Computed values

crystal & symmetry & theory & result \\
\hline
Sc$_3$RhGa$_5$ & #189 & r²SCAN & nearest-neighbour Ga–Ga distance 2.56 Å; first-neighbor distance r(Rh–Ga) 2.60 Å; first-neighbor distance r(Sc–Rh) 2.75 Å \\
C$_{18}$H$_{20}$Br$_2$N$_4$O$_6$ & #2 & r²SCAN+rVV10 & first-neighbor distance r(H–O) 1.02 Å; first-neighbor distance r(H–N) 1.03 Å; first-neighbor distance r(C–H) 1.08 Å; first-neighbor distance r(C–O) 1.22 Å; first-neighbor distance r(C–N) 1.33 Å; nearest-neighbour C–C distance 1.38 Å \\
C2H8BiGeNS4 & P21 & r²SCAN+rVV10 & first-neighbor distance r(N–H) 1.03 Å; first-neighbor distance r(H–C) 1.09 Å; first-neighbor distance r(Ge–S) 2.19 Å; first-neighbor distance r(Bi–S) 2.70 Å \\
KLi$_2$SrH$_5$ & #123 & r²SCAN & first-neighbor distance r(Li–H) 1.82 Å; first-neighbor distance r(Sr–H) 2.51 Å; first-neighbor distance r(K–H) 2.83 Å \\